DFT results

optB88-vdW on rev-vdW-DF2 geometries predicts that an ordered monolayer of the carboxylic acid C12H22O2 (R-COOH → RCOO* + ½ H2, R = undec-10-enyl) on adsorbate-free NiAl(110) (remark: not checked against measurements; a small difference, which magnifies errors) has an energy change per molecule added on taking the packing density from 3.46 to 4.33 per nm² (negative if energy is released) of -3.3 eV.
BEEF-vdW on rev-vdW-DF2 geometries predicts that an ordered monolayer of the phosphonic acid C8H19O3P (R-PO(OH)2 → RPO3H* + H*, R = octyl, H* on a surface anion) on clean h-La2O3(0001) surface (remark: not checked against measurements; a small difference, which magnifies errors; at one density or more, protons moved, so the layer isn't quite the equation's product; at one density or more, includes a rearrangement of the surface) has an energy change per molecule added on taking the packing density from 2.99 to 3.74 per nm² (negative if energy is released) of -4.0 eV and an energy change per molecule added on taking the packing density from 3.74 to 4.99 per nm² (negative if energy is released) of 2.3 eV.
optB88-vdW on rev-vdW-DF2 geometries predicts that an ordered monolayer of the carboxylic acid C9H18O2 (R-COOH → RCOO* + H*, R = octyl, H* on a surface anion) on bare AlN(10-10) (remark: not checked against measurements; a small difference, which magnifies errors) has an energy change per molecule added on taking the packing density from 2.59 to 3.24 per nm² (negative if energy is released) of -5.8 eV and an energy change per molecule added on taking the packing density from 3.24 to 4.32 per nm² (negative if energy is released) of -3.3 eV.
r2SCAN+rVV10 on rev-vdW-DF2 geometries gives an ordered monolayer of the carboxylic acid C12H24O2 (R-COOH → RCOO* + ½ H2, R = undecyl) on bare Pt(111) (remark: not checked against measurements; a small difference, which magnifies errors) an energy change per molecule added on taking the packing density from 3.75 to 4.28 per nm² (negative if energy is released) of -1.4 eV and an energy change per molecule added on taking the packing density from 4.28 to 5.00 per nm² (negative if energy is released) of -1.3 eV.
rev-vdW-DF2 gives an ordered monolayer of the thiol C12H10S (R-SH → RS* + ½ H2, R = biphenyl-4-yl) on clean Al(111) (remark: not checked against measurements; a thicker slab binds a little more weakly; a small difference, which magnifies errors) an energy change per molecule added on taking the packing density from 3.63 to 4.15 per nm² (negative if energy is released) of -1.2 eV and an energy change per molecule added on taking the packing density from 4.15 to 4.84 per nm² (negative if energy is released) of -0.9 eV.
optB88-vdW on rev-vdW-DF2 geometries predicts that an ordered monolayer of the phosphonic acid C8H19O3P (R-PO(OH)2 → RPO3H* + ½ H2, R = octyl) on bare Ti(0001) (remark: not checked against measurements; r2SCAN+rVV10's magnetism here may be an artefact; a small difference, which magnifies errors; at one density or more, a packing with broken molecules is lower, so the layer may not last; at one density or more, without spin, though the layer may be magnetic; at one density or more, a packing that reacted further is lower, so the layer may not last) has an energy change per molecule added on taking the packing density from 3.37 to 3.85 per nm² (negative if energy is released) of -4.3 eV.
r2SCAN+rVV10 on rev-vdW-DF2 geometries predicts that an ordered monolayer of the aminosilane C22H49NSi (O-H* + R-SiMe2(NMe2) → O-SiMe2R* + HNMe2, R = octadecyl) on OH-terminated α-quartz SiO2(0001) with 9.7 geminal OH groups per nm² (remark: not checked against measurements; a small difference, which magnifies errors) has an energy change per molecule added on taking the packing density from 2.44 to 3.25 per nm² (negative if energy is released) of -1.0 eV.
r2SCAN+rVV10 on rev-vdW-DF2 geometries predicts that an ordered monolayer of the alcohol C4H10O (R-OH → RO* + H*, R = butyl, H* on a surface anion) on adsorbate-free rutile-type GeO2(110) (remark: not checked against measurements; sensitive to the slab's thickness; a small difference, which magnifies errors; at one density or more, protons moved, so the layer isn't quite the equation's product) has an energy change per molecule added on taking the packing density from 2.80 to 3.74 per nm² (negative if energy is released) of -1.7 eV and an energy change per molecule added on taking the packing density from 3.74 to 4.20 per nm² (negative if energy is released) of -0.7 eV.
BEEF-vdW on rev-vdW-DF2 geometries gives an ordered monolayer of the amine C12H27N (R-NH2 → RNH2*, R = dodecyl) on clean Rh(111) (remark: not checked against measurements; a small difference, which magnifies errors) an energy change per molecule added on taking the packing density from 4.02 to 4.60 per nm² (negative if energy is released) of -1.0 eV and an energy change per molecule added on taking the packing density from 4.60 to 5.36 per nm² (negative if energy is released) of -1.6 eV.
rev-vdW-DF2 gives an ordered monolayer of the carboxylic acid C7H6O2 (R-COOH → RCOO* + ½ H2, R = phenyl) on unpassivated θ-TaN(0001), Ta-terminated (remark: not checked against measurements; the uncoated surface has a lower, rebuilt form; a small difference, which magnifies errors; at one density or more, a carboxylate has bent over, and binds through its carbon too; at one density or more, a packing with broken molecules is lower, so the layer may not last; at one density or more, a ring has leant over, and binds through its carbons) an energy change per molecule added on taking the packing density from 3.84 to 4.48 per nm² (negative if energy is released) of -2.0 eV.
BEEF-vdW on rev-vdW-DF2 geometries predicts that an ordered monolayer of the carboxylic acid C7HF5O2 (R-COOH → RCOO* + H*, R = pentafluorophenyl, H* on a surface anion) on bare α-Al2O3(0001) (remark: not checked against measurements; a small difference, which magnifies errors) has an energy change per molecule added on taking the packing density from 2.56 to 3.41 per nm² (negative if energy is released) of -3.1 eV.
BEEF-vdW on rev-vdW-DF2 geometries gives an ordered monolayer of the alcohol C10H5F17O (R-OH → RO* + H*, R = 1H,1H,2H,2H-perfluorodecyl, H* on a surface anion) on clean (-111) surface of monoclinic ZrO2 (remark: not checked against measurements; a small difference, which magnifies errors; at one density or more, protons moved, so the layer isn't quite the equation's product) an energy change per molecule added on taking the packing density from 2.25 to 3.38 per nm² (negative if energy is released) of -1.4 eV.